First-principles data

* baddeleyite-type HfO₂, molybdenum at the hafnium position, total magnetic moment 2 μB for q = 0 and 3 μB for q = -1: HISS (remark: such values missed their lab check) relaxation energy (charge 0, from the geometry of charge -1) 1.39 eV, Huang Rhys factor (charge 0, from the geometry of charge -1) 32, effective phonon energy (charge 0, along the 0/-1 configuration coordinate) 39 meV, relaxation energy (charge -1, from the geometry of charge 0) 1.54 eV, Huang Rhys factor (charge -1, from the geometry of charge 0) 43, effective phonon energy (charge -1, along the 0/-1 configuration coordinate) 32 meV